- alpha-quartz SiO<sub>2</sub>, Cu<sub>Si</sub>, charge 0, spin 3/2, about C2 symmetry, nucleus: O with 2 Si at 1.61 to 1.62 Å, 4.23 Å from the atom with the most spin, mean of 2 alike: r2SCAN on HSE06 geometries (remark: in a test radical the isotropic part was over 25% off the all-electron value) ¹⁷O Fermi contact term -1.21 MHz, b(¹⁷O) in A∥ = a + 2b -2.42 MHz
- baddeleyite-type HfO<sub>2</sub>, nearest-neighbor Si<sub>Hf</sub>–C<sub>O</sub> pair, charge +3, spin 1/2, on the O site with 3 Hf at a mean 2.08 Å, about C1 symmetry, nucleus: O with 1 C at 1.38 Å and 2 Hf at 2.12 to 2.19 Å, 1.38 Å from the atom with the most spin: PBEsol on HSE06 geometries ¹⁷O Fermi contact term -10.5 MHz, b(¹⁷O) in A∥ = a + 2b -13.2 MHz, oxygen-17 quadrupole coupling constant (QCC) -7.13 MHz, atomic spin population (Voronoi partitioning) 0.085 electrons
- sapphire (Al<sub>2</sub>O<sub>3</sub>), nearest-neighbor O<sub>i</sub>–O<sub>i</sub> pair, charge +1, spin 1/2, about C1 symmetry, nucleus: O with 1 O at 1.39 Å and 2 Al at 1.79 to 1.84 Å, part of the defect, 3.36 Å from the atom with the most spin: HSE06 ¹⁷O Fermi contact term -0.49 MHz, b(¹⁷O) in A∥ = a + 2b -2.73 MHz, oxygen-17 quadrupole coupling constant (QCC) -19.0 MHz, electric field gradient asymmetry parameter 0.38, atomic spin population (Voronoi partitioning) 0.006 electrons, integrated p spin density inside the atomic PAW sphere 0.005 electrons